First-principles data

bare amorphous Al2O3, inhibitor layer of aniline (bound by aniline → C6H6N* + H*), 1.11 nm² cell, 0.9 molecules per nm²; r2SCAN+rVV10 (remark: one patch of a glass that a learned potential made); mean N–Al bond distance between adsorbate and surface 1.81 Å; mean Q_Bader of a molecule's largest adsorbed fragment -0.83 e; change in the surface-normal dipole moment per cell compared with the uninhibited surface, positive if its positive end is on the vacuum side 0.00 e Å